DFT results

## a-In2O3, O atom (of those within 4 Å) whose 1s level changes most at an O vacancy (charge 0)
LAK on r2SCAN geometries results
remark: such values missed their lab check; a learned potential made the glass; most sites may ionize in a larger cell; some sites aren't minima in HSE06; some sites include a lasting rearrangement of the glass
average absolute ¹⁷O quadrupole coupling constant C_Q for 12 sites: 3.47 MHz
¹⁷O C_Q magnitude (min of 12 sites): 1.19 MHz
12-site maximum of the magnitude of C_Q = eQV_zz/h for O-17: 5.45 MHz
spread (1 s.d.) in the absolute value of the nuclear quadrupole coupling constant C_Q of ¹⁷O among 12 sites: 1.20 MHz
size of the quadrupole coupling C_Q of ¹⁷O (mean over the 5 sites where it's bonded to 3 In): 4.38 MHz
size of the quadrupole coupling C_Q of ¹⁷O (mean over the 7 sites where it's bonded to 4 In): 2.81 MHz

## amorphous InGaZnO4 of low density (5.24 g/cm³), In atom (bonded to 5 O; 3.45 Å from the defect) at an O vacancy holding two H (charge +2; as one H on metal and a hydroxyl; the missing O was bonded to 2 In and 1 Ga; nearest metals Ga at 1.8 Å, In at 2.3 Å, In at 2.4 Å, Ga at 3.2 Å and In at 3.4 Å)
r2SCAN results
remark: not checked against measurements; a learned potential made the glass; without the cell's charged background, about 0.2 eV higher per unit of positive charge; with the core hole its sign may differ
initial-state In 1s core-level binding energy shift relative to the In average in the defect-free film: 0.47 eV
initial-state contribution to the In 1s binding energy shift, referenced to the same atom with no defect present: 0.19 eV

## one H2 molecule on free-standing graphene with a divacancy
RPBE-D3(0) on r2SCAN+rVV10 geometries results
remark: r2SCAN+rVV10 missed its lab check on the few such cases measured; the molecule can also react with the sheet
physisorption energy E_phys (negative if exothermic): -0.058 eV

## amorphous InGaZnO_x (In/Ga/Zn molar ratio 1/4/1), O atom (bonded to 2 Ga and 1 Zn at 1.79 to 1.95 Å), pristine, quenched model 2
HSE06 on r2SCAN geometries results
remark: such values missed their lab check; a learned potential made the glass
nuclear quadrupole coupling constant C_Q of ¹⁷O: 4.88 MHz

## clean AlAs(110), band of the antisymmetric C-H stretch of CH3 bonded to C (6 modes per cell) at the reacting site after the step AsH2C(CH3)3(g) → AsHC(CH3)3* + H* (at two bonded surface atoms (bare Al and bare As)), in-plane cell area of 1.4 nm²
rev-vdW-DF2 results
remark: the product may have lower forms
bond length averaged over the stretching bonds: 1.104 angstrom

## wurtzite Ga0.75Sc0.25N with In on 2.08% of the cation sites, stress-free, one quasi-random Ga35Sc12InN48 cell
r2SCAN results
remark: not checked against measurements
ε11^S (static, ⊥ c): 10.51
clamped static relative permittivity along the c axis: 12.60

## aqueous equilibrium [Sc(H2O)7]³⁺ + F⁻ ⇌ [ScF(H2O)5]²⁺ + 2 H2O
r2SCAN-D4/SMD//B3LYP-D4 with no outer waters results
remark: the same calculation in ωB97M-V/SMD missed its lab check; the method's mean absolute error on like measurements is 8.8 log units
log10 K_assoc at T = 25 °C: 26.4

## removal of one fluorine atom from an isolated IrHF molecule to leave IrH
B2GP-PLYP-D3(BJ)//ωB97X-D3(BJ) results
remark: not checked against measurements; a ground state's spin is unsure
dissociation energy at 0 K: 3.86 eV

## *WCl2 → *WCl + *Cl on t-WSi2(112) (tetragonal phase, Si-terminated)
harmonic transition-state theory on rev-vdW-DF2 results
remark: this method missed its lab check on barriers
200 °C forward rate constant, log10(k/s⁻¹): 12.2
300 °C forward rate constant, log10(k/s⁻¹): 12.3
400 °C forward rate constant, log10(k/s⁻¹): 12.3
300 °C reverse rate constant per site at unit coverages, log10(k/s⁻¹): 8.6

## aqueous conversion of [Ce(H2PO4)(OH)(H2O)6]²⁺ (dodecahedral, singlet, ligand bound by 1 phosphoryl O, protonated at phosphoryl O ×2) to [Ce(H2PO4)(OH)(H2O)7]²⁺ (tricapped trigonal prismatic, singlet, ligand bound by 1 phosphoryl O, protonated at phosphoryl O ×2), balanced by liquid water; ligand, in any protonation state: phosphate
r2SCAN-D4/SMD//B3LYP-D4 with no outer waters results
remark: not checked against measurements
ΔG°(25 °C): 7.7 kJ/mol

## gas-phase reaction ZrCl3(NEtMe) → ZrCl3(NHMe) + C2H4
ωB97M-V//PBE0-D3(BJ) results
remark: not checked against measurements
reaction enthalpy at 298 K: 88.3 kJ/mol
ΔGr at 298 K and 1 bar: 39 kJ/mol
ΔGr at 500 K and 1 bar: 4 kJ/mol
ΔGr at 700 K and 1 bar: -30 kJ/mol

## gas-phase dissociative attachment (e + YCl3(OH2) → H2O + YCl3⁻)
r2SCAN-D4//ωB97X-D3(BJ) results
remark: not checked against measurements
minimum energy thermochemically required for the reaction at 0 K: -0.42 eV

## gaseous ZrCl(OMe), name: chloro(methoxo)zirconium
B2GP-PLYP-D3(BJ)//ωB97X-D3(BJ) results
remark: not checked against measurements; a ground state's spin is unsure; not a one-electron transition, so may not be a spectrum's first strong band
IE_v: 6.76 eV

## amorphous SiO2 surface bearing 4.1 OH groups per nm², MoCl5 adsorbed on a full inhibitor layer of 1,3-dimethylimidazol-2-ylidene (bound by IMe + H* → C5H9N2*; 0.7 per nm²), A = 1.45 nm² per cell
transition-state theory on r2SCAN+rVV10 results
remark: not checked against measurements; one patch of a glass that a learned potential made; the slab has a lower form; with estimated vibrations
molecular desorption activation energy from the local Arrhenius slope at 400 °C: 2.20 eV
log10 of the prefactor of molecular desorption in s⁻¹ at 400 °C: 17.7
log10 of the rate coefficient for molecular desorption in s⁻¹ at 250 °C: -3.5
log10 of the rate coefficient for molecular desorption in s⁻¹ at 400 °C: 1.2
log10 of the rate coefficient for molecular desorption in s⁻¹ at 550 °C: 4.2

## reaction Co(tmeda)* → Co(CH3N(CH2)CH2CH2N(CH3)CH3)* + H* on Al/Co-terminated CoAl(110), tmeda: tetramethylethylenediamine
harmonic transition-state theory on rev-vdW-DF2 results
remark: this method missed its lab check on barriers; the program warned about an electronic state
200 °C forward rate constant, log10(k/s⁻¹): 4.5
300 °C forward rate constant, log10(k/s⁻¹): 5.9
400 °C forward rate constant, log10(k/s⁻¹): 6.9
300 °C reverse rate constant per site at unit coverages, log10(k/s⁻¹): 4.7

## amorphous InGaZnO_x (In/Ga/Zn molar ratio 2/3/1), Ga atom (neighbours O at 1.95, 1.97, 1.97, 1.98, 2.02 and 2.07 Å; nearest metal Ga at 2.84 Å; 3.64 Å from the defect) at an O vacancy (charge +2; the missing O was bonded to 1 In and 2 Ga; nearest metals In at 2.1 Å, Ga at 2.3 Å, Ga at 2.5 Å, Ga at 2.6 Å and Ga at 3.5 Å)
HSE06 ΔSCF on r2SCAN geometries results
remark: not checked against measurements; a learned potential made the glass; without the cell's charged background, about 0.2 eV higher per unit of positive charge
Ga 2p BE shift vs. mean Ga BE of the defect-free film: -0.44 eV

## the reaction PtF5* → PtF4* + F* on Si-terminated PtSi(011) (axes b < a < c)
rev-vdW-DF2 results
remark: this method missed its lab check; the path may rise further; only an estimate, as no saddle converged; further bonds break past the saddle; the top lies below the separated reactants or products
Ea from the adsorbed reactant: -0.01 eV

## clean GaN(0001)-(2×2) with Ga adatoms, reaction GaCl3(g) → GaCl2* + Cl* (dissociative adsorption; GaCl2 goes to the Ga adatom and Cl to the Ga rest atom) at an adatom and the nearest rest atom (bare Ga and bare Ga), A = 1.05 nm² per surface cell
r2SCAN+rVV10 results
ΔZPE_ads before reaction: 0.03 eV
ΔE_ZPE of the product state, referenced to the separated reactants: 0.02 eV

## beta-silicon nitride (space group P63/m), iridium-for-silicon substitution (Ir_Si), N↑ − N↓ equivalent to 2 μB at q = -1 and 1 μB at q = -2
DD-r2SCAN results
remark: the spin is unsure
mass-weighted atomic displacement between the relaxed -1 and -2 charge states: 4.34 amu^½ Å
maximum ionic displacement between the -1 and -2 charge states: 0.36 angstrom

## AlN (wurtzite), Sc content 16.7% of cation sites, (0001) film, +1% biaxial strain, one Al40Sc8N48 SQS
r2SCAN+rVV10 results
remark: not checked against measurements
lattice constant a: 3.212 angstrom
unit-cell dimension along the c axis: 4.951 angstrom

## Ru(0001) (clean), band of the rock of NH2 bonded to two Ru (one mode per cell) at the reacting site after the step NH3 → NH2* + H* (NH3 dissociates at a bond to H), in-plane cell area of 1.0 nm²
r2SCAN+rVV10 results
remark: such values missed their lab check in r2SCAN+rVV10; the product may have lower forms
harmonic frequency ω: 655 cm-1
vibrational wavenumber in the harmonic approximation with hydrogen exchanged for deuterium: 484 cm-1

## surface reaction Rh(C2H5)F5_ads → Rh(C2H4)F5_ads + H_ads on RhAl(110), Al/Rh termination
harmonic transition-state theory on rev-vdW-DF2 results
remark: this method missed its lab check on barriers; only an estimate, as no saddle converged; a reactant or product has no intact minimum
300 °C reverse rate constant per site at unit coverages, log10(k/s⁻¹): 4.3

## loss of Cl⁻ from C2Cl4 on gas-phase electron attachment to leave neutral CCl2CCl, parent molecule: tetrachloroethylene
B2GP-PLYP-D3(BJ)//ωB97X-D3(BJ) results
remark: not checked against measurements
minimum energy thermochemically required for the reaction at 0 K: 0.27 eV

## surface reaction AlFI2_ads → AlFI_ads + I_ads on NiAl(110), Al/Ni termination
harmonic transition-state theory on RPBE//rev-vdW-DF2 results
300 °C reverse rate constant per site at unit coverages, log10(k/s⁻¹): 10.3
log10 of the reactive sticking coefficient at 300 °C: 0.0